Calculated properties

tetragonal hafnium orthosilicate in I41/amd, Hf-site Fe (Fe_{Hf}), overall spin moment 7 μB when the defect charge is +1, 6 μB when it is 0, metastable arrangement when it is +1 by DD-r²SCAN (remark: the spin is unsure; from an extrapolated curve; such barriers missed their lab check, and real ones can be far lower) => classical hole-capture energy barrier from the crossing of the configuration-coordinate curves, initial charge 0 0.01 eV, Marcus-theory energy barrier to hole capture, initial charge 0 0.02 eV
surface reaction NH3(ads) + F(ads) → NH2(ads) + HF(ads) on Mo(321) bearing 10.8 preadsorbed F per nm², cell cross-section 1.11 nm^2 by RPBE//rev-vdW-DF2 (remark: a lower minimum lies just before the saddle) => activation energy relative to the separately adsorbed reactants 1.05 eV
reaction Ir(EtCp)(chd)* → Ir(cyclo[C(CHCH3)CHCHCHCH])(chd)* + H* on Ir(211) precovered with 1.6 (EtCp) per nm², 1.82 nm² cell, chd: 1,3-cyclohexadiene by RPBE//rev-vdW-DF2 (remark: an adsorbate's ring lies on the surface, and has nearly left its metal; the reactant is unbound in this method, so this means little) => transition-state energy relative to the adsorbed reactant 1.20 eV
gaseous Hf(NMe2)(OH)2, name: (dimethylamido)dihydroxohafnium by G0W0@ωB97X-D3(BJ)//ωB97X-D3(BJ) (remark: not checked against measurements) => E_B of occupied level 7 (numbered from the HOMO, degenerate levels grouped) 12.9 eV, E_B of occupied level 8 (numbered from the HOMO, degenerate levels grouped) 13.7 eV, E_B of occupied level 9 (numbered from the HOMO, degenerate levels grouped) 14.9 eV, E_B of occupied level 10 (numbered from the HOMO, degenerate levels grouped) 15.3 eV, E_B of occupied level 11 (numbered from the HOMO, degenerate levels grouped) 15.5 eV, E_B of occupied level 12 (numbered from the HOMO, degenerate levels grouped) 16.1 eV
gaseous Zr(NCO)4, name: tetrakis(isocyanato)zirconium by r²SCAN-D4//ωB97X-D3(BJ) (remark: not checked against measurements; this method's vertical and adiabatic electronic energies are in an impossible order, so at least one is poor) => first vertical ionization energy 10.11 eV, adiabatic IE 10.23 eV
adsorbate-free Ta (110) facet, surface Ta atom (bonded to 10 Ta, and to F and W of the adsorbate; level with the adsorbate-free surface's top heavy atom) beside reacted WF6 (split into F4W (on Ta) and 2 × F (on Ta)), coverage 0.81 × 10¹⁴ cm⁻² by r²SCAN ΔSCF on r²SCAN+rVV10 geometries (remark: its lab check passed, but had no case like this; other products may be lower) => Ta 4f7/2 BE (vs. E_F, one-point calibration to experiment) 22.14 eV, Ta 4f7/2 BE shift from the substrate signal 0.57 eV, initial-state part of BE(Ta 4f7/2) − BE(substrate Ta 4f7/2) 0.56 eV, ΔBE_final(Ta 4f7/2) vs. substrate peak 0.01 eV
monoclinic ZrO2(-111) hydroxylated to 4.5 bridged OH groups/nm², surface O atom (bonded to 3 Zr, and to Si of the adsorbate; 0.8 Å below the adsorbate-free surface's top heavy atom) beside intact adsorbed Si(nPr)(OMe)3, coverage 0.75 × 10¹⁴ cm⁻² by HSE06 ΔSCF on r²SCAN+rVV10 geometries (remark: its lab check passed, but had no case like this; a bond of the surface opens) => O 1s core-level binding energy (CLBE, from the surface's pre-adsorption vacuum level, aligned to one measured peak) 535.63 eV, O 1s BE shift from the substrate signal 1.00 eV
the reaction CH3CHCHC* → CH2CHCHC* + H* on Si/Ti-terminated C54-TiSi2(131) (axes a < b < c) by optB88-vdW//rev-vdW-DF2 (remark: the same calculation in rev-vdW-DF2 missed its lab check) => transition-state energy relative to the adsorbed reactant 0.62 eV